r2SCAN meta-GGA predicts that the (001) In12ScY3 surface [P4/mmm] (terminated by 2 In over ScIn and, on the other side, terminated by YIn over 2 In, YIn, 2 In and YIn) has an averaged surface energy E_surf of 0.82 J m⁻² and a mean direction-averaged surface stress (tensile positive) of 1.7 N/m.
r2SCAN meta-GGA predicts that the (110) W4ZrO12 surface [I4/mmm] (terminated by O over 2 W and, on the other side, terminated by 4 O over ZrW2O2) has an averaged surface energy E_surf of 1.42 J m⁻² and a mean direction-averaged surface stress (tensile positive) of -0.2 N/m.
r2SCAN meta-GGA gives the (101) W7Ta surface [P4/mmm] (terminated by 2 W over 2 W and 2 W and, on the other side, terminated by TaW over 2 W) an averaged surface energy E_surf of 3.86 J m⁻² and a mean direction-averaged surface stress (tensile positive) of 2.2 N/m.
r2SCAN meta-GGA predicts that the (11-2) AlHf4Si4 surface [C2/m] (terminated by Al over Si and, on the other side, terminated by Si over Hf) has an averaged surface energy E_surf of 1.55 J m⁻² and a mean direction-averaged surface stress (tensile positive) of 2.0 N/m.
r2SCAN meta-GGA gives the (11-21) PbPdCa surface [P-62m] (terminated by a half-occupied layer of Pd over 2 Pd and, on the other side, terminated by a half-occupied layer of Pd over Pb) an averaged surface energy E_surf of 0.80 J m⁻² and a mean direction-averaged surface stress (tensile positive) of 0.9 N/m.
r2SCAN meta-GGA predicts that the (001) Rh2MnZr surface [P4/mmm] (terminated by ZrMn over 2 Rh and, on the other side, terminated by 2 Rh over ZrMn) has an averaged surface energy E_surf of 2.51 J m⁻² and a mean direction-averaged surface stress (tensile positive) of 1.2 N/m.
r2SCAN meta-GGA gives the (10-11) surface of Ba3MgPtO6 [R-3c] (ending in O over BaMg and, on the other side, ending in Ba over O) an averaged surface energy E_surf of 1.13 J m⁻², an occupied surface-state energy relative to the VBM of 0.45 eV, an unoccupied surface-state position below the conduction band edge of 1.60 eV and a mean direction-averaged surface stress (tensile positive) of 0.5 N/m.
r2SCAN meta-GGA gives the (103) surface of ThGeSe [I4/mmm] (ending in Ge over Se and, on the other side, ending in Se over Th) an averaged surface energy E_surf of 1.17 J m⁻² and a mean direction-averaged surface stress (tensile positive) of 1.4 N/m.
r2SCAN meta-GGA gives the (111) surface of YBi12O20 [I23] (ending in 3 O over 3 Bi, 3 O and 3 O and, on the other side, ending in Bi3O7 over 3 O) an averaged surface energy E_surf of 0.45 J m⁻² and a mean direction-averaged surface stress (tensile positive) of 0.3 N/m.
r2SCAN meta-GGA gives the (111) surface of Sr4Ti4O11 [Amm2] (ending in Sr2O5 over 2 Ti and, on the other side, ending in 2 Ti over Sr2O6) an averaged surface energy E_surf of 1.28 J m⁻² and a mean direction-averaged surface stress (tensile positive) of -1.6 N/m.
r2SCAN meta-GGA gives the (101) PtCr3N surface [P-4m2] (terminated by 1.5 Cr (out of 2 Cr) over CrPtN and, on the other side, terminated by 0.5 Cr (out of 2 Cr) over CrPtN) an averaged surface energy E_surf of 2.27 J m⁻² and a mean direction-averaged surface stress (tensile positive) of 1.5 N/m.
r2SCAN meta-GGA gives the (210) Ti3AlN4 surface [Pm-3m] (terminated by AlTiN2 over Ti2N2 and, on the other side, terminated by Ti2N2 over AlTiN2) an averaged surface energy E_surf of 2.16 J m⁻² and a mean direction-averaged surface stress (tensile positive) of 1.7 N/m.